Calculated properties

crystal  space group  method  remark  magnetization M [μB per atom]
Sr2Hf7O16  R-3  DFT-r2SCAN  -  0.00
orthorhombic Co₄GeB  No. 62  DFT-r2SCAN  the magnetic order is undecided  0.00
Ca3AlAs3  Pnma  r2SCAN+rVV10  -  0.00
ThSiTe  I4/mmm  r2SCAN+rVV10  -  0.00
monoclinic ordered In₀.₇₅Ga₀.₂₅N  No. 8  DFT-r2SCAN  -  0.00
monoclinic ScTi₄N₅  No. 12  DFT-r2SCAN  -  0.00
cubic TiTa₃C₄  No. 221  DFT-r2SCAN  -  0.00
triclinic ordered Hf₀.₇₅Ti₀.₂₅O₂  No. 2  DFT-r2SCAN  -  0.00
Ti₂GaN MAX phase  -  DFT-r2SCAN  -  0.00
InZr3N2  P63/mmc  DFT-r2SCAN  -  0.00
monoclinic BiScO₃  -  DFT-r2SCAN  -  0.00
tetragonal Ti₅Te₄  No. 87  DFT-r2SCAN  -  0.00
orthorhombic ZrRhGe  No. 62  DFT-r2SCAN  -  0.00
tetragonal Sc₅In₂Si  No. 140  DFT-r2SCAN  the magnetic order is undecided  0.08
orthorhombic CaCuGe₂  No. 63  DFT-r2SCAN  -  0.00
Ruddlesden–Popper Ba₃Sn₂O₇  -  DFT-r2SCAN  -  0.00